Computed values

| Crystal | Symmetry | Functional | Result |
|---|---|---|---|
| hexagonal Ta2GeC | #194 | r2SCAN meta-GGA | mean net atomic charge of Ta from Bader analysis 1.50 e; mean net atomic charge of Ge from Bader analysis -1.00 e; mean net atomic charge of C from Bader analysis -2.00 e |
| orthorhombic CaPd6In6 | #71 | r2SCAN meta-GGA | mean net atomic charge of Ca from Bader analysis 1.39 e; mean net atomic charge of Pd from Bader analysis -0.59 e; mean net atomic charge of In from Bader analysis 0.36 e |
| monoclinic Ag3VCl2F6 | #12 | r2SCAN meta-GGA | mean net atomic charge of Ag from Bader analysis 0.73 e; mean net atomic charge of V from Bader analysis 2.57 e; mean net atomic charge of Cl from Bader analysis -0.52 e; mean net atomic charge of F from Bader analysis -0.62 e |
| orthorhombic Sr3Pt4Zn4 | #71 | r2SCAN meta-GGA | mean net atomic charge of Sr from Bader analysis 1.42 e; mean net atomic charge of Pt from Bader analysis -1.29 e; mean net atomic charge of Zn from Bader analysis 0.22 e |